Crystal	Case	Functional	O 1s XPS binding energy referred to the vacuum level of the surface before adsorption and calibrated to a single measured peak [eV]	O 1s binding energy shift relative to the substrate peak [eV]	O 1s core-level shift excluding final-state screening, relative to the same line of the substrate [eV]	O 1s XPS shift due to final-state effects, measured from the substrate's own peak [eV]
clean α-Al2O3(0001)	O atom (bonded to H and C, and to Al of the surface) of intact adsorbed iPrOH, coverage = 0.73/nm2	r2SCAN ΔSCF on r2SCAN+rVV10 geometries	539.79	4.45	3.44	1.01